Simulation summary

GGA-PBE gives a MoTaW(100) slab (I4mm) (9.5 Å film) (remark: doubtful: it includes the strain energy of another functional's geometry) a surface energy of 3.82 J/m2. GGA-PBEsol predicts that Zn replacing Ga (next to 4 P) in Ga3P2Sb (P3m1) (8.33% Zn) has a lattice constant a of 3.961 Å, a lattice constant c of 9.945 Å, a mean distance from the doped site to its 4 nearest neighbours of 2.371 Å and a change in volume per atom of -0.999 %. GGA-PBEsol predicts that Sn2SSe (Pmn21) has a calculated band gap of 0.62 eV. PBEsol+D3(BJ) predicts that In2GaAlO6 (R3) has a mean electron effective mass of 0.21 m_e. GGA-PBEsol gives a C3Hf2Zr(001) slab (Immm) (19.6 Å film) a density of states within about 0.2 eV of the Fermi level of 0.279 states/eV per atom. r²SCAN predicts that Cu3Ru (Pm-3m) (remark: doubtful: it includes the strain energy of another functional's geometry) has an energy of mixing from Cu and Ru in the Fm-3m structure of 261.6 meV/atom. HSE06 predicts that Cd substituting for Al in a sheet of MgAl2H8 (1 in 8) (remark: doubtful) has an ionization energy of 8.00 eV. PET-OMat-S (machine-learned potential) predicts that AlAsGa2P2 (P3m1) has a shear modulus (Hill average) of 45.27 GPa, a Young's modulus (Hill average) of 112.2 GPa, an elastic constant C11 of 139.3 GPa, an elastic constant C12 of 41.80 GPa, an elastic constant C13 of 33.11 GPa and an elastic constant C33 of 149.9 GPa. LDA predicts that a neutral P monovacancy (site 5 of 6) in AlGa5P6 (P3m1) (48-atom cell) (remark: doubtful: the moment doesn't fit the electron count, so bands are partly filled on this k-mesh) has a net spin moment of the cell of 0.527 μB and a largest spin moment on one atom of 0.092 μB. GGA-PBE predicts that a NbW(010) slab (Cmme) (9.1 Å film) has a surface energy of 2.68 J/m2. PBE+D3(BJ) predicts that a two-dimensional (2D) nanosheet of HfSrTe6 (Amm2) (1 layer) has a density of states within about 0.2 eV of the Fermi level of 0.374 states/eV per atom. GFN1-xTB (tight binding) predicts that c-boron nitride has a calculated widest gap near the Fermi level of 9.761 eV and a calculated gap between filled and empty levels of 9.761 eV. Experimentally, it has a band gap of 6.1 eV (cubic, single crystal, indirect, absorption onset, reflectance and transmittance). GGA-PBEsol predicts that a neutral Ga monovacancy in lithium gallium sulfide (LiGaS2) (P3m1) (36-atom cell) has a mean outward shift of the defect site's first shell of neighbours of -0.186 Å and a largest shift of a host atom of 0.747 Å. AM05 gives Ge2PtSi2Ta2W (Pm) (remark: doubtful: it includes the strain energy of another functional's geometry) a formation energy of -0.14 eV/atom. GGA-PBEsol predicts that a sheet of Sb4S3SeTe2 has a calculated widest gap near the Fermi level of 0.608 eV and a calculated gap between filled and empty levels of 0.608 eV. PBE+D3(BJ) gives a neutral Se antisite on the S site (site 4 of 6) in ordered WS1.2Se0.8 (Cm) (30-atom cell, from the pure elements) a formation energy of 0.62 eV.